Calculated properties

rev-vdW-DF2 on r2SCAN+rVV10 geometries predicts that one Sn atom on free-standing monolayer 1T-SnS2 with two S vacancies, one in each face and as close as they can be (remark: not checked against measurements; a trap on the path costs more to leave) has an activation energy for penetration of the sheet from the site where it lands of 1.08 eV. HSE06+rVV10 on r2SCAN+rVV10 geometries predicts that one Ta atom on free-standing monolayer 1H-WSe2 with two neighbouring Se vacancies in the upper face (remark: not checked against measurements; from below, a trap on the path costs more to leave; assumes that the spin changes freely) has an out-of-plane diffusion barrier across the sheet from the top side, from the landing site of 5.00 eV and a penetration barrier from below, relative to the landing site of 0.13 eV. rev-vdW-DF2 on r2SCAN+rVV10 geometries predicts that isolated In atom on substrate-free 1H-MoTe2 single layer with a through-thickness Te divacancy, one Te atom missing from each face at the same lateral site (remark: not checked against measurements; the top is a crossing of two electronic states; assumes that the spin changes freely; leaving the opening costs more) has an activation energy for penetration of the sheet from the site where it lands of 1.33 eV and a trans-sheet penetration energy barrier measured from the deepest adsorption or binding site of 1.13 eV. RPBE on r2SCAN+rVV10 geometries gives one Re atom on free-standing pristine monolayer h-BN (remark: not checked against measurements; assumes that the spin changes freely) an activation energy for penetration of the sheet from the site where it lands of 4.58 eV.